Crystal & Symmetry & System & Functional & Workfunction [eV] \\
\hline
LaRu2Si2N & I4/mmm & (100) surface, 10.2 Å film & HSE & 4.3 \\